Computed values

BeSiO3 [Ibam] / hybrid DFT (HSE06) / calculated smallest direct band-gap energy Eg,dir: 7.70 eV / crystallographic density Dx: 2.66 g/cm³ / formation energy with respect to competing phases: 24 meV atom⁻¹
LiReO4 (lithium rhenate(VII)) [I41cd] / hybrid DFT (HSE06) / calculated smallest direct band-gap energy Eg,dir: 5.73 eV
Mg2SeS [P4/mmm] / hybrid DFT (HSE06) / calculated smallest direct band-gap energy Eg,dir: 3.14 eV / calculated band-gap energy (incl. SOC): 2.95 eV
TlAsS3 [Immm] / r2SCAN+rVV10 / calculated smallest direct band-gap energy Eg,dir: 1.29 eV
NaBaHfSbO6 [P21/m] / hybrid DFT (HSE06) / calculated smallest direct band-gap energy Eg,dir: 5.38 eV / crystallographic density Dx: 6.95 g/cm³ / formation energy with respect to competing phases: 19 meV atom⁻¹
BaCdO2 [Pnma] / hybrid DFT (HSE06) / calculated smallest direct band-gap energy Eg,dir: 2.37 eV / calculated band-gap energy (incl. SOC): 2.26 eV
Lu3TaO7 [C2221], no spin / r2SCANh / calculated smallest direct band-gap energy Eg,dir: 4.93 eV / crystallographic density Dx: 9.71 g/cm³
NaCa3IrO6 [R-3c] / hybrid DFT (HSE06) / calculated smallest direct band-gap energy Eg,dir: 1.41 eV
Cd2SnGeN4 [Pc] / hybrid DFT (HSE06) / calculated smallest direct band-gap energy Eg,dir: 1.48 eV / calculated band-gap energy (incl. SOC): 1.48 eV
TlTaO3 [Pm-3m] / hybrid DFT (HSE06) / calculated smallest direct band-gap energy Eg,dir: 1.45 eV
Ca3Cd7(OH)10Cl10 [P2/m] / HSE06+D3 / calculated smallest direct band-gap energy Eg,dir: 2.64 eV / calculated band-gap energy (incl. SOC): 2.61 eV / crystallographic density Dx: 3.72 g/cm³ / formation energy with respect to competing phases: 53 meV atom⁻¹
MgCuSn2SiAs5 [P1] / hybrid DFT (HSE06) / calculated smallest direct band-gap energy Eg,dir: 0.84 eV / calculated band-gap energy (incl. SOC): 0.77 eV
Na3Ca3NbO7 [R3] / hybrid DFT (HSE06) / calculated smallest direct band-gap energy Eg,dir: 5.31 eV / crystallographic density Dx: 3.64 g/cm³ / formation energy with respect to competing phases: 39 meV atom⁻¹
rock-salt caesium bromide / r2SCAN+rVV10 / calculated smallest direct band-gap energy Eg,dir: 4.87 eV; vs experimental value: CsBr (Pm-3m): band gap = 7.3 eV
h-MgO [P63/mmc] / hybrid DFT (HSE06) / calculated smallest direct band-gap energy Eg,dir: 5.04 eV; vs experimental value: MgO (Fm-3m): band gap = 7.8 eV (direct)
BeThSiO5 [P21/c] / hybrid DFT (HSE06) / calculated smallest direct band-gap energy Eg,dir: 6.61 eV
CsCdAs [P-6m2] / hybrid DFT (HSE06) / calculated smallest direct band-gap energy Eg,dir: 0.59 eV
Ac4C9 [I-43d] / hybrid DFT (HSE06) / calculated smallest direct band-gap energy Eg,dir: 1.01 eV
Tl2Ge7S8 [P21/c] / hybrid DFT (HSE06) / calculated smallest direct band-gap energy Eg,dir: 1.16 eV
chrysoberyl (beryllium aluminium oxide) / hybrid DFT (HSE06) / calculated smallest direct band-gap energy Eg,dir: 8.33 eV; vs experimental value: band gap = 9.0 eV (approximate value)
Ag2Te3O8 [P-1] / hybrid DFT (HSE06) / calculated smallest direct band-gap energy Eg,dir: 3.62 eV / calculated band-gap energy (incl. SOC): 3.48 eV
Cs4Li3AlAs2Te2 [Pccm] / hybrid DFT (HSE06) / calculated smallest direct band-gap energy Eg,dir: 2.44 eV / calculated band-gap energy (incl. SOC): 2.23 eV
Zn2GeTe4 [I-4] / r2SCANh / calculated smallest direct band-gap energy Eg,dir: 1.28 eV / calculated band-gap energy (incl. SOC): 0.92 eV / crystallographic density Dx: 5.60 g/cm³ / formation energy with respect to competing phases: 18 meV atom⁻¹
KDyS2 [R-3m] / hybrid DFT (HSE06) (remark: 4f levels left out) / calculated smallest direct band-gap energy Eg,dir: 4.03 eV
Li2CuN [P-3m1] / hybrid DFT (HSE06) / calculated smallest direct band-gap energy Eg,dir: 0.97 eV
La2Te2O7 [Fd-3m] / hybrid DFT (HSE06) / calculated smallest direct band-gap energy Eg,dir: 2.78 eV / calculated band-gap energy (incl. SOC): 2.32 eV
Sr2Pt(OH)2S2 [P21/c] / hybrid DFT (HSE06) / calculated smallest direct band-gap energy Eg,dir: 3.09 eV
Al2SnS4 [Cccm] / r2SCAN+rVV10 / calculated smallest direct band-gap energy Eg,dir: 2.19 eV
Mg9Zn2As4Te5 [I-4m2] / hybrid DFT (HSE06) / calculated smallest direct band-gap energy Eg,dir: 1.54 eV
Gd3BiO6 [R-3] / hybrid DFT (HSE06) / calculated smallest direct band-gap energy Eg,dir: 4.21 eV
V3O7 [Pbca] / r2SCAN+U / calculated smallest direct band-gap energy Eg,dir: 0.78 eV
Zn4GeTe5 [Imm2] / hybrid DFT (HSE06) / calculated smallest direct band-gap energy Eg,dir: 1.87 eV